Simulation summary

PBEsol predicts that neutral interstitial fluorine in ZrHf₂GeO₈ (I4̄2m, No. 121) (calculated in a cell of 24 atoms) has a calculated largest gap near EF of 3.977 eV and a calculated energy gap between occupied and unoccupied states of 0.000 eV.